DFT results

tetragonal Sc₂Ni₉Ga intermetallic (P4/mmm), under biaxial strain of +2.4% in the (001) plane
functional: DFT (LDA)
density of states within about 0.4 eV of the Fermi level: 1.044 states/eV per atom
largest spin moment on one atom: 0.000 μB
energy relative to the unstrained cell: 6.815 meV/atom
mean in-plane stress, positive in tension: 3.862 GPa

trigonal Hf₂S₄Se₆Sn₃ (P3m1), (0001) in-plane biaxial strain of +1.5%, no out-of-plane cell relaxation
functional: r²SCAN+D3(BJ)
mean distance to the nearest neighbour: 2.646 Å
shortest distance from Hf to its first shell of neighbours: 2.574 Å
longest distance from Hf to its first shell of neighbours: 2.674 Å

rhombohedral Cu₃NO₃Se (R3c)
functional: DFT (PBEsol)
remark: without LO-TO splitting
highest zone-center phonon: 706 cm-1

monoclinic HfMnAu₆ intermetallic (C2/m), +2.4% axial strain in the [010] direction
functional: PET-OMat-S (machine-learned potential)
energy relative to the unstrained cell: 2.073 meV/atom
uniaxial stress, positive in tension: 1.641 GPa

rhombohedral Cd₂Hg₂SeTe₃ (R3̄m)
functional: DFT (r2SCAN)
formation energy: -0.2 eV/atom

CaCdNb4O12 (C2/m), -1% uniaxial strain along [010]
functional: hybrid DFT (HSE06)
theoretical smallest direct gap: 4.905 eV
energy relative to the unstrained cell: 0.816 meV/atom
uniaxial stress, positive in tension: -1.890 GPa

tetragonal F₂Xe (I4/mmm), at 2 GPa
functional: r²SCAN+D3(BJ)
volume: 19 Å³/atom

monoclinic CoGeNiSi (Pm), under biaxial strain of +1% in the (001) plane
functional: DFT (r2SCAN)
longest distance from Si to its first shell of neighbours: 2.388 Å
strain normal to the (001) plane: -0.910 %

Ni2SnSb (Amm2)
functional: mBEEF
remark: doubtful: it includes the strain energy of another functional's geometry
formation energy: -0.2 eV/atom

rhombohedral N₉Sb (R3̄), at 1 GPa
functional: HSE12s
theoretical band gap: 3.7 eV

BaVH6 (R-3)
functional: DFT (r2SCAN)
magnetic moment: 0.1 μB/atom

tetragonal MgSc₃Au₂ intermetallic (P4/mmm)
functional: TPSS
density of states within about 0.2 eV of the Fermi level: 0.949 states/eV per atom

rhombohedral Ta₆W intermetallic (R3̄)
functional: optB88-vdW
density of states within about 0.2 eV of the Fermi level: 1.141 states/eV per atom

orthorhombic K₂Rb₂SeTe (Imma)
functional: hybrid DFT (HSE06)
theoretical band gap: 2.8 eV

VNbFe4 (F-43m), on the lattice of VReFe4
functional: DFT (r2SCAN)
remark: doubtful: the cells may be in different spin or electronic states, so their differences needn't come from the stated change
bulk modulus: 193 GPa

tetragonal NaBiTi₂O₆ (sodium bismuth titanium oxide) (P4mm)
functional: HISS
volume: 13 Å³/atom